Calculated properties

Calculations on BeCsAs in No. 194 with LDA (remark: doubtful: it includes the strain energy of another functional's geometry) yield an E − E(C2/m) of 86.52 meV per atom.

With HSE06, we obtain for Ga2O3 in R3m (remark: doubtful: it includes the strain energy of another functional's geometry) an E − E(C2/m) of 92.17 meV per atom.

Calculations on LiO in P-6m2 with LDA (remark: doubtful: it includes the strain energy of another functional's geometry) yield an E − E(C2/m) of 5.38 meV per atom.